Relaxed structures from a DFT study of Mn on In's site at the P core of the Lomer edge dislocation in InP (F-43m)

They can include metastable forms and reference structures, such as a clean host or a free molecule. Learned potentials proposed many of the starting structures, and made any amorphous part.

The defect in the dipole's cell (In279MnP280, charge -1, net moment 5 μB), relaxed in r2SCAN:
560
Lattice="20.6708 -20.9767 -2.0937 20.6722 20.9767 2.0832 0 0 16.707" pbc="T T T"
In 20.704 -18.761 -0.006
P 22.862 -17.257 -0.006
P 18.731 -17.206 -0.005
In 21.266 -12.772 -0.005
In 25.402 -12.799 -0.006
In 17.208 -12.648 -0.004
In 13.131 -12.452 -0.004
P 23.35 -11.261 -0.006
P 27.557 -11.344 -0.006
P 19.283 -11.203 -0.004
P 11.022 -11.097 -0.003
P 15.231 -11.1 -0.004
In 8.951 -6.918 -0.002
In 13.094 -6.918 -0.004
In 17.19 -6.833 -0.004
In 21.207 -6.739 -0.005
In 25.372 -6.727 -0.005
In 29.628 -6.618 -0.004
In 33.76 -6.62 -0.007
P 11.022 -5.537 -0.003
P 6.932 -5.435 -0.003
P 15.112 -5.435 -0.004
P 19.127 -5.229 -0.004
P 23.241 -5.225 -0.005
P 27.425 -5.174 0
P 35.963 -5.175 -0.003
In 9.653 -1.226 -0.002
In 12.392 -1.226 -0.003
In 1.568 -0.765 0
In 5.725 -0.846 -0.002
In 16.319 -0.845 -0.004
In 20.476 -0.765 -0.005
In 24.69 -0.733 -0.002
In 28.969 -0.68 0.033
In 34.419 -0.678 0.028
In 38.698 -0.733 -0.006
P 31.694 -5.018 0.085
P 20.232 -20.207 2.082
In 23.126 -15.782 2.083
In 19.004 -15.742 2.084
P 25.283 -14.309 2.082
P 21.113 -14.248 2.083
P 17.116 -14.083 2.085
In 19.298 -9.755 2.084
In 23.37 -9.756 2.082
In 27.561 -9.784 2.08
In 11.022 -9.692 2.086
In 15.218 -9.696 2.085
P 8.922 -8.325 2.086
P 13.122 -8.324 2.085
P 17.272 -8.255 2.085
P 25.455 -8.253 2.081
P 21.316 -8.22 2.083
P 29.625 -8.195 2.08
In 11.022 -4.127 2.086
In 7.063 -4.017 2.086
In 14.981 -4.017 2.085
In 18.898 -3.764 2.084
In 23.019 -3.736 2.082
In 27.293 -3.635 2.081
In 36.098 -3.636 2.078
Mn 31.697 -3.482 2.085
P 9.071 -2.578 2.086
P 12.973 -2.578 2.085
P 5.256 -2.28 2.086
P 16.788 -2.279 2.085
P 20.88 -2.22 2.083
P 25.045 -2.208 2.082
P 29.41 -2.151 2.082
P 38.343 -2.207 2.078
P 33.98 -2.15 2.079
In 8.506 2.009 2.087
In 13.538 2.009 2.085
In 4.213 2.183 2.087
In 17.831 2.183 2.084
In 22.012 2.215 2.083
In 26.1 2.248 2.081
In 37.288 2.249 2.078
In 29.919 2.745 2.081
In 33.468 2.747 2.082
P 11.022 3.21 2.086
P 6.461 3.613 2.087
P 15.583 3.613 2.085
P 19.853 3.719 2.084
P 23.985 3.77 2.083
P 27.813 4.066 2.081
P 35.575 4.067 2.08
P 31.693 4.465 2.08
In 8.948 8.017 2.086
In 13.097 8.017 2.085
In 17.315 8.178 2.084
In 21.451 8.204 2.083
In 25.508 8.328 2.082
In 29.586 8.525 2.081
P 11.023 9.612 2.087
P 15.159 9.633 2.086
P 19.367 9.715 2.084
P 23.433 9.774 2.082
P 27.485 9.876 2.082
In 25.526 14.144 2.082
In 17.345 14.248 2.086
In 21.51 14.237 2.083
P 23.589 15.748 2.082
P 19.475 15.751 2.084
P 31.692 -5.02 4.082
In 28.965 -0.677 4.129
In 34.423 -0.677 4.128
In 20.703 -18.763 4.17
P 22.861 -17.258 4.171
P 18.729 -17.208 4.172
In 21.265 -12.772 4.172
In 25.401 -12.799 4.17
In 17.208 -12.649 4.173
In 13.131 -12.452 4.173
P 23.349 -11.261 4.17
P 27.556 -11.343 4.167
P 19.283 -11.203 4.173
P 11.022 -11.097 4.174
P 15.231 -11.1 4.173
In 8.95 -6.918 4.175
In 13.094 -6.917 4.173
In 17.19 -6.833 4.173
In 21.206 -6.739 4.171
In 25.372 -6.727 4.167
In 29.626 -6.619 4.165
In 33.759 -6.622 4.165
P 11.022 -5.537 4.174
P 6.932 -5.435 4.174
P 15.112 -5.435 4.173
P 19.127 -5.229 4.172
P 23.241 -5.225 4.17
P 27.425 -5.173 4.162
P 35.96 -5.174 4.16
In 9.653 -1.226 4.174
In 12.392 -1.226 4.174
In 1.567 -0.765 4.175
In 5.725 -0.846 4.175
In 16.319 -0.845 4.173
In 20.477 -0.765 4.171
In 24.69 -0.733 4.166
In 38.697 -0.734 4.163
P 7.937 0.617 4.175
P 14.107 0.618 4.173
P 3.755 0.737 4.176
P 18.289 0.738 4.172
P 22.483 0.77 4.171
P 26.701 0.831 4.169
P 36.688 0.832 4.165
P 30.576 1.36 4.168
P 32.813 1.361 4.167
In 11.022 4.808 4.174
In 6.656 5.106 4.175
In 15.389 5.106 4.173
In 19.59 5.194 4.172
In 23.712 5.234 4.171
In 27.698 5.501 4.168
In 35.69 5.501 4.167
In 31.694 5.818 4.168
P 8.921 6.447 4.174
P 13.123 6.447 4.173
P 17.433 6.667 4.172
P 21.603 6.728 4.171
P 25.6 6.894 4.17
P 29.59 7.133 4.169
P 33.798 7.133 4.168
In 11.023 11.185 4.174
In 15.156 11.192 4.172
In 19.346 11.22 4.172
In 23.418 11.222 4.17
In 27.498 11.281 4.17
P 17.261 12.723 4.173
P 25.444 12.721 4.17
P 13.092 12.781 4.172
P 21.4 12.757 4.171
In 19.698 17.24 4.172
In 23.818 17.213 4.17
P 21.836 18.757 4.171
P 29.624 -8.2 6.249
In 27.273 -3.663 6.249
In 36.113 -3.664 6.247
In 31.69 -3.55 6.207
P 29.368 -2.116 6.248
P 34.017 -2.119 6.244
In 29.917 2.747 6.249
In 33.47 2.746 6.249
P 20.229 -20.208 6.259
In 23.125 -15.783 6.259
In 19.003 -15.744 6.26
P 25.282 -14.31 6.258
P 21.111 -14.249 6.26
P 17.116 -14.083 6.261
In 19.298 -9.755 6.261
In 23.369 -9.756 6.258
In 27.556 -9.79 6.255
In 11.022 -9.693 6.262
In 15.218 -9.696 6.261
P 8.922 -8.325 6.263
P 13.122 -8.324 6.262
P 17.272 -8.256 6.261
P 25.455 -8.253 6.256
P 21.315 -8.22 6.26
In 11.022 -4.127 6.262
In 7.063 -4.017 6.263
In 14.982 -4.017 6.262
In 18.899 -3.764 6.26
In 23.022 -3.736 6.257
P 9.071 -2.578 6.263
P 12.973 -2.578 6.262
P 5.255 -2.28 6.263
P 16.789 -2.279 6.261
P 20.882 -2.221 6.259
P 25.051 -2.206 6.256
P 38.336 -2.206 6.253
In 8.505 2.008 6.263
In 13.539 2.009 6.262
In 4.212 2.183 6.264
In 17.832 2.183 6.26
In 22.013 2.214 6.259
In 26.104 2.247 6.254
In 37.285 2.248 6.251
P 11.022 3.21 6.262
P 6.46 3.612 6.263
P 15.584 3.612 6.261
P 19.855 3.719 6.26
P 23.987 3.768 6.26
P 27.812 4.068 6.257
P 35.575 4.067 6.256
P 31.694 4.463 6.256
In 8.947 8.017 6.263
In 13.098 8.016 6.261
In 17.315 8.177 6.26
In 21.452 8.204 6.26
In 25.509 8.328 6.258
In 29.586 8.525 6.257
P 11.023 9.612 6.261
P 15.16 9.632 6.259
P 19.368 9.715 6.26
P 23.434 9.774 6.259
P 27.485 9.876 6.259
In 25.526 14.144 6.258
In 17.343 14.249 6.259
In 21.509 14.238 6.259
P 23.589 15.748 6.258
P 19.474 15.751 6.259
In 20.701 -18.764 8.348
P 22.859 -17.259 8.347
P 18.727 -17.21 8.349
In 21.265 -12.772 8.348
In 25.4 -12.8 8.346
In 17.207 -12.649 8.349
P 23.349 -11.261 8.347
P 27.556 -11.345 8.344
P 19.282 -11.203 8.349
P 15.23 -11.101 8.35
In 13.094 -6.917 8.35
In 17.19 -6.833 8.35
In 21.205 -6.739 8.348
In 25.364 -6.733 8.345
In 29.59 -6.652 8.341
In 33.797 -6.653 8.34
P 19.127 -5.228 8.349
P 23.24 -5.224 8.347
P 27.42 -5.174 8.344
P 35.967 -5.175 8.342
P 31.693 -5.058 8.34
In 16.321 -0.846 8.35
In 20.479 -0.766 8.348
In 24.693 -0.736 8.345
In 28.974 -0.659 8.337
In 34.413 -0.66 8.332
In 38.695 -0.736 8.341
P 14.108 0.617 8.35
P 18.291 0.737 8.348
P 22.487 0.768 8.347
P 26.704 0.829 8.345
P 36.684 0.829 8.342
P 30.578 1.373 8.344
P 32.811 1.372 8.345
In 15.39 5.106 8.35
In 19.591 5.193 8.349
In 23.714 5.232 8.348
In 27.699 5.502 8.345
In 35.689 5.502 8.343
In 31.694 5.816 8.344
P 13.124 6.445 8.349
P 17.434 6.666 8.349
P 21.605 6.727 8.348
P 25.6 6.894 8.347
P 29.591 7.132 8.346
P 33.797 7.132 8.345
In 15.161 11.186 8.347
In 19.347 11.22 8.348
In 23.418 11.222 8.347
In 27.498 11.281 8.347
P 17.262 12.723 8.347
P 25.444 12.721 8.347
P 13.093 12.775 8.343
P 21.4 12.757 8.348
In 19.694 17.24 8.346
In 23.817 17.212 8.346
P 21.834 18.756 8.347
In 13.13 -12.452 8.35
P 11.022 -11.097 8.351
In 8.95 -6.918 8.351
P 11.022 -5.537 8.351
P 6.932 -5.435 8.351
P 15.112 -5.435 8.35
In 9.653 -1.226 8.351
In 12.392 -1.226 8.35
In 1.565 -0.766 8.352
In 5.723 -0.846 8.351
P 7.936 0.617 8.351
P 3.753 0.737 8.352
In 11.022 4.807 8.35
In 6.655 5.106 8.352
P 8.921 6.446 8.35
In 11.023 11.178 8.35
P 20.229 -20.208 10.437
In 23.125 -15.783 10.436
In 19.003 -15.744 10.437
P 25.282 -14.31 10.435
P 21.111 -14.249 10.436
P 17.116 -14.083 10.438
In 19.298 -9.755 10.438
In 23.368 -9.758 10.436
In 27.553 -9.795 10.435
In 11.022 -9.693 10.439
In 15.218 -9.696 10.438
P 8.922 -8.325 10.44
P 13.122 -8.324 10.438
P 17.272 -8.255 10.438
P 25.454 -8.254 10.435
P 21.315 -8.219 10.437
P 29.623 -8.205 10.434
In 11.022 -4.128 10.439
In 7.063 -4.017 10.439
In 14.982 -4.017 10.438
In 18.9 -3.765 10.437
In 23.021 -3.738 10.436
In 27.269 -3.665 10.435
In 36.118 -3.666 10.433
In 31.694 -3.516 10.434
P 9.071 -2.578 10.44
P 12.973 -2.578 10.439
P 5.254 -2.28 10.44
P 16.79 -2.279 10.438
P 20.883 -2.221 10.437
P 25.05 -2.206 10.436
P 38.337 -2.206 10.432
P 29.366 -2.115 10.436
P 34.021 -2.115 10.432
In 8.505 2.008 10.44
In 13.54 2.008 10.438
In 4.211 2.182 10.441
In 17.834 2.182 10.437
In 22.015 2.213 10.436
In 26.107 2.246 10.436
In 37.282 2.246 10.432
In 29.918 2.751 10.434
In 33.47 2.75 10.435
P 11.022 3.209 10.439
P 6.459 3.612 10.44
P 15.585 3.611 10.438
P 19.856 3.718 10.437
P 23.989 3.766 10.437
P 27.812 4.069 10.435
P 35.576 4.069 10.433
P 31.694 4.466 10.434
In 8.946 8.013 10.439
In 13.099 8.013 10.438
In 17.317 8.176 10.437
In 21.452 8.204 10.436
In 25.509 8.328 10.435
In 29.586 8.524 10.434
P 11.022 9.609 10.438
P 15.16 9.631 10.436
P 19.368 9.715 10.437
P 23.434 9.774 10.435
P 27.486 9.876 10.435
In 25.526 14.144 10.435
In 17.352 14.243 10.436
In 21.511 14.237 10.436
P 23.589 15.748 10.435
P 19.476 15.752 10.436
In 20.703 -18.762 12.525
P 22.861 -17.257 12.524
P 18.73 -17.208 12.525
In 21.265 -12.773 12.525
In 25.4 -12.8 12.524
In 17.208 -12.649 12.526
In 13.131 -12.452 12.527
P 23.349 -11.261 12.524
P 27.556 -11.345 12.525
P 19.283 -11.203 12.526
P 11.022 -11.097 12.528
P 15.231 -11.1 12.526
In 8.95 -6.918 12.528
In 13.094 -6.918 12.527
In 17.19 -6.833 12.527
In 21.205 -6.74 12.525
In 25.365 -6.733 12.525
In 29.59 -6.653 12.527
In 33.798 -6.653 12.526
P 11.022 -5.537 12.528
P 6.932 -5.435 12.528
P 15.112 -5.435 12.527
P 19.127 -5.229 12.526
P 23.24 -5.224 12.525
P 27.42 -5.174 12.526
P 35.967 -5.174 12.524
P 31.694 -5.058 12.53
In 9.653 -1.226 12.528
In 12.392 -1.226 12.527
In 1.565 -0.766 12.53
In 5.723 -0.846 12.528
In 16.321 -0.846 12.527
In 20.479 -0.766 12.526
In 24.693 -0.736 12.528
In 28.974 -0.659 12.536
In 34.415 -0.66 12.532
In 38.696 -0.736 12.523
P 7.936 0.617 12.528
P 14.108 0.617 12.527
P 3.753 0.737 12.529
P 18.292 0.737 12.526
P 22.487 0.768 12.525
P 26.704 0.829 12.527
P 36.684 0.829 12.523
P 30.578 1.372 12.524
P 32.812 1.372 12.525
In 11.022 4.806 12.527
In 6.655 5.105 12.528
In 15.39 5.105 12.526
In 19.591 5.193 12.525
In 23.713 5.232 12.525
In 27.699 5.502 12.525
In 35.689 5.502 12.523
In 31.694 5.816 12.525
P 8.921 6.445 12.527
P 13.124 6.445 12.526
P 17.435 6.666 12.526
P 21.605 6.727 12.524
P 25.6 6.894 12.524
P 29.591 7.132 12.523
P 33.797 7.132 12.522
In 11.023 11.171 12.527
In 15.164 11.181 12.526
In 19.349 11.218 12.526
In 23.418 11.222 12.524
In 27.498 11.281 12.524
P 17.262 12.722 12.526
P 25.444 12.721 12.523
P 13.094 12.772 12.527
P 21.401 12.757 12.525
In 19.695 17.239 12.525
In 23.816 17.212 12.524
P 21.833 18.756 12.524
P 20.233 -20.206 14.613
In 23.126 -15.782 14.613
In 19.004 -15.742 14.614
P 25.283 -14.31 14.613
P 21.113 -14.248 14.613
P 17.117 -14.082 14.615
In 19.298 -9.755 14.614
In 23.369 -9.756 14.613
In 27.556 -9.789 14.614
In 11.022 -9.693 14.616
In 15.218 -9.696 14.615
P 8.922 -8.325 14.617
P 13.122 -8.325 14.615
P 17.272 -8.255 14.615
P 25.455 -8.253 14.614
P 21.315 -8.22 14.613
P 29.623 -8.2 14.619
In 11.022 -4.128 14.616
In 7.063 -4.017 14.616
In 14.982 -4.017 14.615
In 18.9 -3.765 14.615
In 23.022 -3.736 14.615
In 27.274 -3.662 14.621
In 36.114 -3.663 14.62
P 9.071 -2.578 14.616
P 12.973 -2.578 14.616
P 5.255 -2.28 14.617
P 16.789 -2.279 14.615
P 20.882 -2.22 14.614
P 25.05 -2.206 14.616
P 38.338 -2.206 14.611
P 29.371 -2.118 14.623
P 34.017 -2.119 14.62
In 8.505 2.008 14.617
In 13.539 2.009 14.615
In 4.212 2.183 14.618
In 17.832 2.183 14.614
In 22.013 2.214 14.614
In 26.104 2.247 14.619
In 37.285 2.247 14.614
In 29.917 2.747 14.619
In 33.471 2.747 14.621
P 11.022 3.209 14.616
P 6.46 3.612 14.617
P 15.584 3.612 14.615
P 19.854 3.719 14.614
P 23.987 3.768 14.613
P 27.812 4.068 14.612
P 35.576 4.068 14.611
P 31.694 4.463 14.613
In 8.946 8.014 14.616
In 13.099 8.013 14.615
In 17.316 8.176 14.614
In 21.452 8.204 14.612
In 25.509 8.328 14.612
In 29.585 8.525 14.611
P 11.023 9.608 14.617
P 15.16 9.631 14.616
P 19.368 9.715 14.614
P 23.433 9.774 14.612
P 27.485 9.877 14.612
In 25.526 14.144 14.612
In 17.352 14.243 14.616
In 21.511 14.237 14.613
P 23.589 15.748 14.612
P 19.476 15.752 14.615
In 31.693 -3.554 14.665
P 7.937 0.617 16.705
P 14.107 0.618 16.704
P 3.755 0.738 16.706
P 18.289 0.738 16.702
P 22.482 0.77 16.702
P 26.701 0.83 16.702
P 36.687 0.831 16.699
P 30.575 1.36 16.701
P 32.812 1.362 16.703
In 11.022 4.807 16.704
In 6.656 5.106 16.706
In 15.389 5.106 16.703
In 19.59 5.194 16.702
In 23.712 5.233 16.701
In 27.699 5.501 16.701
In 35.69 5.502 16.699
In 31.694 5.818 16.7
P 8.921 6.446 16.705
P 13.123 6.446 16.704
P 17.433 6.667 16.703
P 21.603 6.728 16.701
P 25.599 6.894 16.7
P 29.59 7.133 16.699
P 33.797 7.133 16.698
In 11.022 11.178 16.704
In 15.161 11.186 16.705
In 19.348 11.219 16.703
In 23.418 11.222 16.701
In 27.498 11.281 16.701
P 17.262 12.723 16.705
P 25.444 12.721 16.7
P 13.094 12.775 16.711
P 21.401 12.757 16.702
In 19.695 17.24 16.704
In 23.817 17.212 16.701
P 21.834 18.756 16.702
